Simulation summary

At the RPBE level, tetragonal Hf$_2$TiNbN$_4$ (I$\bar{4}$m2) shows a volume of 11.3 Å³/atom. At the PET-OMat-S (machine-learned potential) level, trigonal Mg$_3$P$_2$ (P$\bar{3}$m1) shows an elastic constant C44 of 28.82 GPa, a Poisson's ratio (Hill average) of 0.312, a longitudinal speed of sound in a polycrystal of 6.521 km/s, a transverse speed of sound in a polycrystal of 3.405 km/s and an elastic Debye temperature of 420.4 K. According to GLLB-SC, rock-salt CaS (Fm-3m) (+0.75% biaxial strain in the (001) plane) has a calculated smallest direct gap of 5.364 eV. Measurements on unstrained CaS (Fm-3m) find a smallest direct gap of 5.3 eV. According to GGA-PBEsol, cubic TaAl (Pm$\bar{3}$m) has a density of states within about 0.2 eV of the Fermi level of 0.963 states/eV per atom, a Drude plasma energy (mean over directions) of 6.242 eV and a resistivity times mean free path, ρλ (mean over directions) of 6.875 10⁻¹⁶ Ω m².